[WC] scandium zirconium tantalum oxide ScZrTaO₆ (P4₂nm, tetragonal), (100)-oriented surface, 7.2 Å slab: ionization energy = 7.37 eV